r2SCAN+rVV10 run on hydroxylated (010) surface of β-Ga₂O₃ with terminal and bridging OH densities of 5.8 and 5.8 nm⁻², respectively, reaction O-SnCl3* + H2O → O-SnCl2(OH)* + HCl (co-reactant's ligand exchange; following O-H* + SnCl4 → O-SnCl3* + HCl; the grafted Sn is bonded to one O and two OH of the surface), surface cell area 1.37 nm² (remark: the saddle covers only part of the step) finished: R(H-Cl) in the transition-state geometry, new bond = 2.07 Å, R(Sn-O) in the transition-state geometry, new bond = 2.26 Å, transition-state interatomic distance of the O–H bond broken in the reaction = 0.99 Å, transition-state interatomic distance of the Sn–Cl bond broken in the reaction = 2.95 Å, ν_i(TS), lower bound = 87 1/cm